Calculated properties

1. wurtzite mercury(II) selenide [P6₃mc]: RPA@r2SCAN formation energy -0.2 eV/atom [experiment: HgSe (sphalerite, F-43m): formation enthalpy = -58.6 kJ/mol]
2. Pt2SnSi2 [P63/mmc]: r2SCAN+SOC formation energy -0.6 eV/atom
3. KTaF6 [R-3m]: HSE06 formation energy -3.3 eV/atom
4. trigonal Ti₃S₅Te [P31m]: rev-vdW-DF2 formation energy -1.3 eV/atom